Computed values

C2H18F6N8O2Si (P-1) by r2SCAN+rVV10 -> average electron effective mass 0.82 m_e
LiBi (P4/mmm, No. 123) by r²SCAN -> bismuth 6s density of states at the Fermi energy per eV per bismuth atom 0.031, bismuth 6p density of states at the Fermi energy per eV per bismuth atom 0.55
WMoNi<sub>14</sub> (P4/mmm, No. 123) by r²SCAN -> total spin mag. moment incl. SO coupling 3.17 μB per formula unit
Rb2Tl2PbCl6 (C2/m) by r2SCAN+rVV10 -> calculated minimum direct energy gap 3.75 eV, calculated band gap including spin-orbit coupling 3.12 eV
Ag<sub>2</sub>Cl<sub>6</sub>F (C2/c, No. 15) by r2SCAN+rVV10 -> shortest Cl–Cl distance 2.02 angstrom, shortest Ag–F bond length 2.05 angstrom, shortest Ag–Cl bond length 2.33 angstrom
Y<sub>2</sub>ScZrBi<sub>4</sub> (P2/m, No. 10) by r2SCAN+rVV10 -> average Bader volume of Y 17.3 Å^3, average Bader volume of Sc 12.9 Å^3, average Bader volume of Zr 17.4 Å^3, average Bader volume of Bi 41.2 Å^3
KEuMnO<sub>3</sub> (Cmcm, No. 63) by r2SCAN+U shifted to the HSE06 gap -> threshold energy for direct absorption of 10 per micrometer 1.74 eV, theoretical maximum power conversion efficiency of a 0.5 μm thick solar cell from direct absorption 25.6 %
Zn<sub>3</sub>Rh<sub>3</sub>O<sub>8</sub> (R-3m, No. 166) by r²SCAN -> density of states at the Fermi level 0.20 per eV per atom
Mg6Pt2In (Immm) by r²SCAN -> density of states at the Fermi level 0.40 per eV per atom
RbTlSe (P21/m) by r2SCAN+rVV10 shifted to the HSE06 gap -> calculated onset–gap separation (E<sub>onset</sub> − E<sub>gap</sub>) 0.34 eV, threshold energy for direct absorption of 10 per micrometer 2.79 eV, direct contribution to the absorption coefficient at 589 nm 0.00 per μm, theoretical maximum power conversion efficiency of a 0.5 μm thick solar cell from direct absorption 14.1 %
LaCuAgSn<sub>2</sub> (I-4m2, No. 119) by r²SCAN -> shortest Ag–Sn bond length 2.68 angstrom, shortest Cu–Sn bond length 2.68 angstrom, shortest La–Sn bond length 3.49 angstrom
RbK2InBr4 (P2/m) by r2SCAN+rVV10 -> formation enthalpy -1.65 eV/atom
YAl11 (I41/amd) by r²SCAN -> unscreened Drude ħω_p 5.69 eV, minimum unscreened plasma energy over polarizations 5.16 eV, position of the lowest plasmon resonance 15.00 eV, plasmonic figure of merit −ε′/ε″ at 633 nm 1.6, solar absorptance at zero transmittance 14 %, T<sub>lum</sub> (film thickness 10 nm) 10 %
Fe<sub>4</sub>BiSb<sub>12</sub> (Im-3, No. 204) by r²SCAN -> V<sub>zz</sub> at the Fe nucleus 5.67 ×10²¹ V/m², electric field gradient asymmetry η at the iron nucleus 0.00, V<sub>zz</sub> at the Bi nucleus 0.00 ×10²¹ V/m², V<sub>zz</sub> at the Sb nucleus -20.1 ×10²¹ V/m², electric field gradient asymmetry η at the antimony nucleus 0.73, absolute value of eQV_zz/h at the antimony nucleus 264 MHz
MgTiW(PO<sub>4</sub>)<sub>3</sub> (Cc, No. 9) by r2SCAN+U -> second-order elastic constant C<sub>46</sub> -5.3 GPa
C<sub>26</sub>H<sub>20</sub>CoN<sub>10</sub>S<sub>2</sub> (C2/m, No. 12) by r2SCAN+rVV10 -> density of states effective mass for electrons 8.3 m_e, N<sub>c</sub> at 300 K 6e+20 cm^-3, energy difference from the first conduction band to the next with the same spin 0.64 eV, hole density-of-states effective mass 16 m_e, valence band effective density of states N<sub>v</sub> at 300 K 1.6e+21 cm^-3, ΔE to next VB (same spin) 0.00 eV